formula, space group, system, functional, magnetic moment per atom [μB per atom]
HfTiZrNbO8, #3, -, DFT-r2SCAN, 0.08
IrCo2Pt, #119, "(100)-oriented surface, film 3.7 angstroms in thickness", DFT-PBE, 1.18